Ru (P63/mmc), substitutional Mn-Mn pair on Ru sites, supercell of 96 sites, antiferromagnetically aligned pair, relaxed distance 2.71 Å, unrelaxed 2.71 Å, 4 shared host neighbours
functional: r²SCAN
remark: this method missed its lab check on indium's pairs in Cu and Ag; the functionals find different magnetic states; this functional magnetizes the host in some of these cells, perhaps spuriously
binding energy (positive if they attract): 0.044 eV

reaction SiH2I2* → SiHI2* + H* on Si-terminated NbSi2(10-12) precovered with 7.8 CH3O per nm², periodic surface cell of 1.53 square nanometres
functional: harmonic transition-state theory on RPBE//rev-vdW-DF2
remark: the surface itself rearranges; it may split as it lands; the barrier may be too high, as the path starts above the reactants' lowest state; the layer rearranges into a higher form than its reference, and a lower one may exist; the barrier may be too low, as DFT didn't follow the whole path; the reactant is unbound in this method, so this means little
log10 of the forward rate constant in s⁻¹ (200 °C): -8.8
log10 of the forward rate constant in s⁻¹ (300 °C): -5.0
log10 of the forward rate constant in s⁻¹ (400 °C): -2.3

the reaction Ir(acac)3* → Ir(acac)2* + acac* on Ir(111) precovered with 1.9 acac per nm², 1.61 nm² cell, acac: acetylacetonate
functional: r2SCAN+rVV10//rev-vdW-DF2
remark: the same calculation in rev-vdW-DF2 missed its lab check on clean surfaces' barriers; an adsorbed state may be short-lived; the barrier may be too high, as the path starts above the reactants' lowest state; DFT didn't follow the whole path
activation barrier from the adsorbed reactant: 1.55 eV

monoclinic (P21/c) ZrO2 with La on 6.25% of cation sites and Cl on 3.12% of anion sites, unstressed, disorder represented by a single Zr30La2O62Cl2 quasirandom cell
functional: HSE06 on r2SCAN+rVV10 geometries
remark: not checked against measurements
calculated band gap (counting any defect levels): 5.2 eV

NiAl (Pm-3m), Re on Ni's site, rich limits set by the pure elements or spontaneous vacancies, ignoring other compounds
functional: RPBE on r2SCAN geometries
remark: not checked against measurements
solution energy (Ni-rich, Re from bulk Re): 1.33 eV
solution energy (Al-rich, Re from bulk Re): 0.29 eV

shorted metal-ferroelectric-metal structure of Pca2_1 Hf0.5Zr0.5O2(001) with Mo(110) as top and bottom electrodes, thickness 8 cation planes, ordered alloy, bcc Mo electrodes strained onto the film, abrupt single-domain, P with respect to cubic fluorite, top interface with its first electrode layer replaced by Ta, P directed away from the top
functional: r2SCAN+rVV10
remark: the same calculation in HSE06 missed its lab check
electron barrier (interface that the polarization points away from): 1.30 eV
electron barrier (interface that the polarization points toward): 1.49 eV
hole barrier (interface that the polarization points away from): 3.32 eV
hole barrier (interface that the polarization points toward): 3.13 eV

the aqueous conversion of [Fe(C6H6O7)(H2O)3] (octahedral, quintet, ligand bound by 1 alcohol OH and 2 carboxyl O, protonated at carboxyl O and coordinated alcohol O) to [Fe(C6H6O7)(H2O)4] (octahedral, quintet, ligand bound by 1 alcohol OH and 1 carboxyl O, protonated at carboxyl O and coordinated alcohol O), balanced by liquid water; ligand, in any protonation state: citrate
functional: PBE0-D3(BJ)/SMD//B3LYP-D4 with no outer waters
remark: not checked against measurements
standard Gibbs energy change at 25 °C: 16.2 kJ/mol

wurtzite GaN, tungsten interstitial (W_i), charge +1, spin 1/2, about Cs symmetry, nucleus: Ga with 4 N at 1.89 to 1.98 Å and 1 W at 2.57 Å, 2.57 Å from the atom with the most spin
functional: HSE
remark: the isotropic part lacks core polarization
principal ⁶⁹Ga hyperfine value (smallest in size): -28.6 MHz
principal ⁶⁹Ga hyperfine value (middle in size): -35.8 MHz
principal ⁶⁹Ga hyperfine value (largest in size): -38.0 MHz

aqueous cleavage of the Si-N bond of Si(SiH3)(NH2)2-NHSiH3 (a cluster model of silicon-rich nitride) by HF with H3O⁺, 3 more waters included explicitly, 1 mol dm⁻³ etchant with its components already associated, proceeds associatively, not by the lowest path found
functional: PBE0-D3(BJ)/SMD//B3LYP-D4
remark: this method missed its lab check; rough, as a constrained structure stands in for a saddle; ωB97M-V's Si-N barriers are far below those from measured etch rates
Gibbs energy barrier at 25 °C (largest rise from the reactants or any minimum reached first): 47.7 kJ/mol

interstitial H near the interface of Si3N4 on Si(111), 0.3 Å into the Si from interface 1, bonded to 1 N at charge +1, bonded to 1 Si at charge -1, Fermi level at the VBM of Si, against H2 molecules
functional: HISS
remark: one site in one model; its depth differs with its charge; not checked against measurements
formation energy (charge +1): -0.85 eV

wurtzite ZnO (P63mc), Ru on Zn's site, charge 0, spin 2, about Cs symmetry, nucleus: Zn with 4 O at 1.96 to 1.98 Å, 3.13 Å from the atom with the most spin, mean of 2 alike
functional: r2SCAN on HSE06 geometries
remark: the isotropic part lacks core polarization
isotropic ⁶⁷Zn hyperfine coupling a: -0.69 MHz
axial ⁶⁷Zn hyperfine coupling b (A∥ = a + 2b): -0.19 MHz

3C-SiC(001)-2×1 with the rest of the surface covered by H, reaction H(g) + NH2* → NH* + H2(g) (abstraction by a radical) at a surface Si atom, neighbouring Si capped by H, 1.52 nm² simulation cell
functional: r2SCAN+rVV10
remark: not checked against measurements
reaction energy (from the separated reactants to the separated products): -0.19 eV
reaction energy (from the separated reactants to the adsorbed products, before desorption): -0.25 eV
desorption energy of the gaseous product: 0.06 eV

the aqueous cleavage of the Si-Si bond of SiH3-SiH3 (a cluster model of silicon) by NH2O⁻, 3 further explicit waters, etchant at 1 mol/L, associative path
functional: r2SCAN-D4/SMD//B3LYP-D4
remark: this method missed its lab check; in ωB97M-V/SMD it lies below a neighboring minimum, so is no barrier from that side; the vibrations don't confirm a saddle
Gibbs energy of the second transition state relative to the separated reactants (Si-O forms and Si-Si breaks, 25 °C): 52.1 kJ/mol

clean Pt(111) surface, surface Pt atom (bonded to H and 9 Pt, and to B of the adsorbate; 0.1 Å above the adsorbate-free surface's top heavy atom; one of 2 alike) beside reacted B2H6 (split into B2H3 (on Pt) and 3 × H (on Pt)), adsorbed at a surface density of 0.94 × 10¹⁴ per cm²
functional: r2SCAN on r2SCAN+rVV10 geometries
remark: other products may be lower
Bader charge of Pt (ground state): -0.20 e
Bader charge of Pt (with the core hole, counting its charge): -0.11 e

wurtzite AlN, aluminum-site vacancy next to a nitrogen-site vacancy (V_Al–V_N), total magnetization (μB): 1 for q = +1, 0 for q = 0, metastable minimum for q = 0
functional: DD-r2SCAN
remark: such values missed their lab check
vertical emission energy if radiative (electron capture at charge +1): 3.49 eV
vertical photoionization energy (electron release from charge 0): 5.17 eV
vertical emission energy if radiative (hole capture at charge 0): 1.48 eV
vertical photoionization energy (hole release from charge +1): 3.16 eV

polar Pca2₁ Hf0.5Zr0.5O2 containing Mg on 3.12% of cation sites together with compensating O-site vacancies on 1.56% of O sites, (001) film with εxx = εyy = +1% in the film plane, one Zr16Hf15MgO63 SQS supercell, homogeneous reversal via space group Pbcm, O atoms traversing the cation planes
functional: HSE06 on r2SCAN+rVV10 geometries
calculated band gap (at the transition state): 4.9 eV